At the PBEsol level, ordered Ge₀.₂₅Si₀.₇₅O₂(100) surface in Cmmm, no. 65 (9.1 Å film) shows a computed electronic band gap of 2.87 eV.
According to PBEsol, a (100) film of SiO2 (about 10 Å thick, with Se for the outermost O) has an average nearest-neighbor distance ⟨dNN⟩ of 1.855 Å, a height difference Δz between the highest and lowest atoms of 11.78 Å and a distance from a substituent to the closest unsubstituted atom of the slab of 2.363 Å.